Mo2CoPt (Pmmm) by r²SCAN => free-carrier plasma energy without interband screening 4.76 eV, minimum unscreened plasma energy over polarizations 3.65 eV, ħω of the lowest plasmon 13.74 eV, localized surface plasmon resonance quality factor −ε_1/ε_2 at 633 nm 0.09, solar-weighted absorptance of an optically thick sample 33 %, fraction of daylight transmitted by a 10-nm-thick film 11 %
Au2CaMg2 (I4/mmm) by r²SCAN => free-carrier plasma energy without interband screening 6.08 eV, ħω of the lowest plasmon 9.17 eV, localized surface plasmon resonance quality factor −ε_1/ε_2 at 633 nm 1.1, solar-weighted absorptance of an optically thick sample 23 %, fraction of daylight transmitted by a 10-nm-thick film 35 %, hyperbolic bandwidth 0.00 eV
Ca6NSeSn2 (Fm-3m) by r2SCAN+rVV10 => free-carrier plasma energy without interband screening 2.55 eV, ħω of the lowest plasmon 5.88 eV, solar-weighted absorptance of an optically thick sample 68 %, fraction of daylight transmitted by a 10-nm-thick film 39 %, interband ε_2 averaged over 800–2500 nm 3.1
Ga3La2Pd4Sn (P-4m2) by r²SCAN => free-carrier plasma energy without interband screening 4.26 eV, minimum unscreened plasma energy over polarizations 2.97 eV, ħω of the lowest plasmon 12.29 eV, localized surface plasmon resonance quality factor −ε_1/ε_2 at 633 nm 0.85, solar-weighted absorptance of an optically thick sample 35 %, fraction of daylight transmitted by a 10-nm-thick film 39 %
CuPt2Sn (Pmmn) by r²SCAN => free-carrier plasma energy without interband screening 7.18 eV, minimum unscreened plasma energy over polarizations 5.78 eV, ħω of the lowest plasmon 16.21 eV, localized surface plasmon resonance quality factor −ε_1/ε_2 at 633 nm 0.32, solar-weighted absorptance of an optically thick sample 36 %, fraction of daylight transmitted by a 10-nm-thick film 36 %
GeMnRuV (F-43m) by r²SCAN => free-carrier plasma energy without interband screening 1.95 eV, ħω of the lowest plasmon 9.82 eV, threshold photon energy ħω_ib for interband absorption 0.90 eV, solar-weighted absorptance of an optically thick sample 40 %, fraction of daylight transmitted by a 10-nm-thick film 7 %, interband ε_2 averaged over 800–2500 nm 11
TaZn6Zr2 (P6/mmm) by r²SCAN => free-carrier plasma energy without interband screening 3.58 eV, minimum unscreened plasma energy over polarizations 3.00 eV, ħω of the lowest plasmon 15.98 eV, solar-weighted absorptance of an optically thick sample 48 %, fraction of daylight transmitted by a 10-nm-thick film 27 %, hyperbolic bandwidth 0.00 eV
NiPd3Y4 (Pmm2) by r²SCAN => free-carrier plasma energy without interband screening 4.38 eV, minimum unscreened plasma energy over polarizations 3.21 eV, ħω of the lowest plasmon 11.62 eV, localized surface plasmon resonance quality factor −ε_1/ε_2 at 633 nm 0.11, solar-weighted absorptance of an optically thick sample 43 %, fraction of daylight transmitted by a 10-nm-thick film 30 %
Pd3RhTe8 (C2/m) by r2SCAN+rVV10 => free-carrier plasma energy without interband screening 3.85 eV, minimum unscreened plasma energy over polarizations 3.23 eV, ħω of the lowest plasmon 18.44 eV, localized surface plasmon resonance quality factor −ε_1/ε_2 at 633 nm 0.53, solar-weighted absorptance of an optically thick sample 31 %, fraction of daylight transmitted by a 10-nm-thick film 20 %
Au4Ge2Y (Cmmm) by r²SCAN => free-carrier plasma energy without interband screening 5.85 eV, minimum unscreened plasma energy over polarizations 5.59 eV, ħω of the lowest plasmon 12.99 eV, localized surface plasmon resonance quality factor −ε_1/ε_2 at 633 nm 0.26, solar-weighted absorptance of an optically thick sample 37 %, fraction of daylight transmitted by a 10-nm-thick film 28 %
BHf2Pd2Rh4 (I4/mmm) by r²SCAN => free-carrier plasma energy without interband screening 3.15 eV, minimum unscreened plasma energy over polarizations 2.85 eV, ħω of the lowest plasmon 21.71 eV, solar-weighted absorptance of an optically thick sample 47 %, fraction of daylight transmitted by a 10-nm-thick film 17 %, hyperbolic bandwidth 0.00 eV
ordered Y2GeSe0.5S0.5 (P2/m) by r²SCAN => free-carrier plasma energy without interband screening 2.04 eV, minimum unscreened plasma energy over polarizations 1.84 eV, ħω of the lowest plasmon 15.82 eV, solar-weighted absorptance of an optically thick sample 62 %, fraction of daylight transmitted by a 10-nm-thick film 44 %, hyperbolic bandwidth 0.00 eV
Mg2Pd5Sc (I4/mmm) by r²SCAN => free-carrier plasma energy without interband screening 4.36 eV, minimum unscreened plasma energy over polarizations 4.12 eV, ħω of the lowest plasmon 8.87 eV, solar-weighted absorptance of an optically thick sample 41 %, fraction of daylight transmitted by a 10-nm-thick film 18 %, hyperbolic bandwidth 0.00 eV
Cu4In (I4/m) by r²SCAN => free-carrier plasma energy without interband screening 9.16 eV, ħω of the lowest plasmon 12.05 eV, localized surface plasmon resonance quality factor −ε_1/ε_2 at 633 nm 5.9, solar-weighted absorptance of an optically thick sample 19 %, fraction of daylight transmitted by a 10-nm-thick film 53 %, hyperbolic bandwidth 0.00 eV
NbNi6Ti (P-6m2) by r²SCAN => free-carrier plasma energy without interband screening 2.90 eV, minimum unscreened plasma energy over polarizations 2.50 eV, ħω of the lowest plasmon 11.69 eV, solar-weighted absorptance of an optically thick sample 38 %, fraction of daylight transmitted by a 10-nm-thick film 8 %, hyperbolic bandwidth 0.06 eV
Zr3Ni6Ga2 (Im-3m) by r²SCAN => free-carrier plasma energy without interband screening 2.46 eV, ħω of the lowest plasmon 15.79 eV, localized surface plasmon resonance quality factor −ε_1/ε_2 at 633 nm 0.34, solar-weighted absorptance of an optically thick sample 38 %, fraction of daylight transmitted by a 10-nm-thick film 19 %, interband ε_2 averaged over 800–2500 nm 46
β-MnNi by r²SCAN => free-carrier plasma energy without interband screening 6.28 eV, ħω of the lowest plasmon 7.68 eV, localized surface plasmon resonance quality factor −ε_1/ε_2 at 633 nm 0.16, solar-weighted absorptance of an optically thick sample 43 %, fraction of daylight transmitted by a 10-nm-thick film 35 %, interband ε_2 averaged over 800–2500 nm 9.2
Sc4RhAl (F-43m) by r²SCAN => free-carrier plasma energy without interband screening 1.07 eV, ħω of the lowest plasmon 13.05 eV, solar-weighted absorptance of an optically thick sample 42 %, fraction of daylight transmitted by a 10-nm-thick film 24 %, interband ε_2 averaged over 800–2500 nm 43
GeNb14Ta (P4/mmm) by r²SCAN => free-carrier plasma energy without interband screening 5.59 eV, ħω of the lowest plasmon 11.55 eV, localized surface plasmon resonance quality factor −ε_1/ε_2 at 633 nm 0.43, solar-weighted absorptance of an optically thick sample 33 %, fraction of daylight transmitted by a 10-nm-thick film 22 %, hyperbolic bandwidth 0.00 eV
Ge4Ir3RuY2 (P-4m2) by r²SCAN => free-carrier plasma energy without interband screening 4.06 eV, minimum unscreened plasma energy over polarizations 2.21 eV, ħω of the lowest plasmon 18.98 eV, solar-weighted absorptance of an optically thick sample 44 %, fraction of daylight transmitted by a 10-nm-thick film 28 %, hyperbolic bandwidth 0.00 eV
Au3PdSn4Sr2 (P-4m2) by r²SCAN => free-carrier plasma energy without interband screening 5.08 eV, minimum unscreened plasma energy over polarizations 3.95 eV, ħω of the lowest plasmon 11.88 eV, localized surface plasmon resonance quality factor −ε_1/ε_2 at 633 nm 0.57, solar-weighted absorptance of an optically thick sample 37 %, fraction of daylight transmitted by a 10-nm-thick film 39 %
Al3Pd4Si (R3) by r²SCAN => free-carrier plasma energy without interband screening 4.55 eV, ħω of the lowest plasmon 18.97 eV, solar-weighted absorptance of an optically thick sample 47 %, fraction of daylight transmitted by a 10-nm-thick film 22 %, hyperbolic bandwidth 0.00 eV, interband ε_2 averaged over 800–2500 nm 18
Ge4Sr3 (Immm) by r²SCAN => free-carrier plasma energy without interband screening 3.47 eV, minimum unscreened plasma energy over polarizations 1.95 eV, ħω of the lowest plasmon 12.67 eV, solar-weighted absorptance of an optically thick sample 56 %, fraction of daylight transmitted by a 10-nm-thick film 42 %, hyperbolic bandwidth 0.00 eV
CaPd2In5 (Immm) by r²SCAN => free-carrier plasma energy without interband screening 4.98 eV, minimum unscreened plasma energy over polarizations 4.57 eV, ħω of the lowest plasmon 11.83 eV, localized surface plasmon resonance quality factor −ε_1/ε_2 at 633 nm 0.65, solar-weighted absorptance of an optically thick sample 32 %, fraction of daylight transmitted by a 10-nm-thick film 23 %